Calculated properties

- ZrTiWSi6 in P2, -1.5% biaxial strain in the (001) plane: PET-OMAD-S (machine-learned potential) E_strain 7.764 meV per atom, average in-plane stress (σ_xx + σ_yy)/2 (tensile > 0) -5.900 GPa
- WMo₃S₄Se₄ in P3m1, no. 156, -1% equibiaxial strain in (0001): r²SCAN+rVV10 hole eff. mass (directional harmonic avg.) 1.047 m0